Computed values

compound; space group; functional; Debye temperature Θ_D from the average sound velocity [K]
AlCuNiTi; F-43m; DFT (PBEsol); 464.2